When Mg_Si in ZrSiO4 (zirconium silicate) in I41/amd, tetragonal is calculated with r2SCAN (remark: this charge state isn't settled), the minimum Mg–O interatomic distance in charge state +3 is 1.84 Å, the Mg dopant offset from the lattice site at q = +3 is 1.97 Å, the minimum Mg–O interatomic distance in charge state +2 is 1.83 Å, the Mg dopant offset from the lattice site at q = +2 is 1.78 Å, the minimum Mg–O interatomic distance in charge state +1 is 1.83 Å and the Mg dopant offset from the lattice site at q = +1 is 1.56 Å.